Compound; Space group; Method; Result
KCuCrCl6; C2, monoclinic; r2SCAN+U+rVV10; "effective mass of electrons along the crystallographic b axis 9.3 mₑ; me* at 17° from [101] 44 mₑ"
ErWO4Br; P-1, triclinic; r2SCAN; "me* at 24° from b 1.4 mₑ; electron effective mass m* along a direction tilted 22° from the reciprocal axis a* 1.8 mₑ; me* at 15° from [011] 2.3 mₑ"
C24H20BNa; I-42m, tetragonal; r2SCAN+rVV10; "electron eff. mass (ab plane) 2.7 mₑ; c-axis electron effective mass 4.7 mₑ"
Cs2GeSe4; C2/m, monoclinic; r2SCAN+rVV10; "effective mass of electrons along the crystallographic b axis 0.46 mₑ; effective mass of electrons at an angle of 3° to the crystallographic c axis 1.4 mₑ; electron effective mass m* along a direction tilted 3° from the reciprocal axis a* 4.0 mₑ"